Calculated properties

| crystal | symmetry | case | theory | remark | result |
|---|---|---|---|---|---|
| the reaction Ru(C2H5)Cp(CO)2* + O* → Ru(C2H5)Cp(CO)* + CO2* on Ru(10-15) precovered with 5.9 O per nm² | - | 1.69 nm² cell | harmonic transition-state theory on RPBE//rev-vdW-DF2 | the layer rearranges into a higher form than its reference, and a lower one may exist; the barrier may be far too high, as the path may not begin at the reactant's lowest pose; the search may have missed a lower arrangement of the layer; the barrier may be too low, as DFT didn't follow the whole path; DFT didn't follow the whole path; may be too fast, as any rise to the separated fragments isn't counted | log₁₀(k_1/s⁻¹), forward step, per site with θ = 1 for each adsorbed reactant, T = 200 °C -3.7; log₁₀(k_1/s⁻¹), forward step, per site with θ = 1 for each adsorbed reactant, T = 300 °C -0.8; log₁₀(k_1/s⁻¹), forward step, per site with θ = 1 for each adsorbed reactant, T = 400 °C 1.2 |
| the reaction SiH2Cl2* → SiH2Cl* + Cl* on Si-terminated Mo3Si(110) precovered with 5.9 I per nm² | - | 1.35 nm² cell | harmonic transition-state theory on optB88-vdW//rev-vdW-DF2 | the same calculation in rev-vdW-DF2 missed its lab check on clean surfaces' barriers; an adsorbed state may be short-lived; the saddle has no imaginary mode on a rigid slab; the layer rearranges into a higher form than its reference, and a lower one may exist; DFT didn't follow the whole path | 200 °C forward rate constant, log10(k/s⁻¹) -9.5; 300 °C forward rate constant, log10(k/s⁻¹) -5.9; 400 °C forward rate constant, log10(k/s⁻¹) -3.4 |
| an extra Ag atom in amorphous InGaZnO4 | - | Fermi level at mid-gap | DFT (r2SCAN) | not checked against measurements; a learned potential made the glass | equilibrium charge state 1 e |
| amorphous In-Ga-Zn-O (In:Ga:Zn = 2:1:1) | - | Zn atom (neighbours O at 1.96, 2.02, 2.03 and 2.29 Å; H at 1.84 Å; nearest metal Ga at 2.88 Å; 1.77 Å from the defect) at an O vacancy holding one H (charge +1; as H on metal; the missing O was bonded to 1 In, 2 Ga and 1 Zn; nearest metals Ga at 1.8 Å, Zn at 1.8 Å, In at 2.2 Å, Ga at 2.9 Å and In at 3.7 Å) | LAK on r2SCAN geometries | such values missed their lab check; a learned potential made the glass | nuclear quadrupole coupling constant C_Q of ⁶⁷Zn 21.5 MHz; asymmetry parameter η of the electric field gradient tensor 0.65 |
| short-circuited Mo(110)/wurtzite Al0.67Sc0.33N(0001)/Mo(110) capacitor | - | 8 cation planes thick, ordered alloy with zigzag chains of the rarer cation, bcc Mo strained to fit the film, single domain, with 1/3 O added for each outermost cation at its top interface, polarized toward the top interface | r2SCAN+rVV10 | not checked against measurements; an interface reacted | out-of-plane polarization change ΔP_z from the layered hexagonal phase to the film-center structure at zero field 107.6 μC/cm2; electric flux density at the center of the film 108.4 μC/cm2; ε_zz at the film center (relative to bulk at the same in-plane lattice) 0.3 % |
| wurtzite AlN co-doped with Zn (4.17% of cation sites) and Sn (4.17% of cation sites) | - | zero external stress, single Al44Zn2Sn2N48 SQS cell, concerted ferroelectric switching via layered hexagonal geometry | r2SCAN+rVV10 | not checked against measurements | activation barrier for ferroelectric switching 248.9 meV per formula unit; end-point energy difference of the switching path (final minus initial) at fixed dopant arrangement 3.3 meV per formula unit; P_s = ΔP/2 along the c axis 133.7 μC/cm2 |
| O-site vacancy in amorphous quaternary In–Ga–Zn–O, In:Ga:Zn = 3:2:1 | - | structure 1, 174 atoms per cell | HSE06 + transition-state theory with r2SCAN prefactors | a learned potential made the glass; not checked against measurements | log10 of the diffusion pre-exponential factor D_0 in cm²/s, charge state +2, 100 to 400 °C 0.0 |
| reaction Ni(tmeda)Cl2* + Al* → Ni(tmeda)Cl* + AlCl* on Al-terminated Ni2Al3(10-11) | - | tmeda: tetramethylethylenediamine | rev-vdW-DF2 | this method puts whole depositions too far uphill | reaction energy relative to isolated adsorbed species, without coadsorbate interactions -0.28 eV |
| the reaction Rh(C2H4)2(Cp)* → Rh(C2H4)2* + (Cp)* on Rh(211) precovered with 1.7 (Cp) per nm² | - | 1.78 nm² cell | r2SCAN+rVV10//rev-vdW-DF2 | the same calculation in rev-vdW-DF2 missed its lab check on clean surfaces' barriers; the layer rearranges into a higher form than its reference, and a lower one may exist; an adsorbate's ring lies on the surface, and has nearly left its metal; an adsorbed state may be short-lived; the saddle has no imaginary mode on a rigid slab; the search may have missed a lower arrangement of the layer; the saddle is mainly another motion than the bond's breaking; the slab's lower magnetic state isn't used | E_a from the adsorbed reactant 0.37 eV |
| β-Si3N4(0001) with surface group densities of 6.0 nm⁻² for NH2 and 6.0 nm⁻² for NH | - | etch step (*N)2ZrF2 + HF(g) → (*N)ZrF3 + *NH (HF breaking the Zr-N back bond; once the site has reacted with 1 HF; Zr in place of the reacting Si atom; the site also has a dative bond to *NH; the site also has a dative bond to *NH2), 1.50 nm² surface cell | r2SCAN+rVV10 | the saddle covers only a later part of the step; the saddle may be that of another motion | dipole change Δμ per cell along the outward surface normal (TS minus starting surface) -0.26 e Å |
| thermal (non-plasma) ABC-type ALD of Ni on Ni(111) with A = Ni(CH2CHCH2)Cp, B = O2, C = H2 | - | doses: 10 Pa for 2 s then 100 Pa for 10 s then 100 Pa for 10 s, with 5 s purges | a mean-field microkinetic model on r2SCAN+rVV10//rev-vdW-DF2 (worse than guessing on published processes) | this model missed its lab check; the model has no sink for the precursor's carbon, so any that stays limits growth; self-limited growth | net Ni loading per cycle at T = 100 °C 1.7 atoms/nm²; net Ni loading per cycle at T = 200 °C 2.1 atoms/nm²; net Ni loading per cycle at T = 300 °C 2.2 atoms/nm²; net Ni loading per cycle at T = 400 °C 2.2 atoms/nm² |
| ordered Hf0.5Zr0.5O2 | No. 7 | Ga_Hf-Ga_Hf pair, polar orthorhombic phase, Hf and Zr in alternate (001) planes, charge -1, spin 1/2, about C1 symmetry, nucleus: Zr with 7 O at 2.03 to 2.29 Å, 2.19 Å from the atom with the most spin | DD-PBE0 on HSE06 geometries | this charge is never the stable one; the isotropic part lacks core polarization | b(⁹¹Zr) (axial hf coupling, A∥ = a + 2b) -0.46 MHz |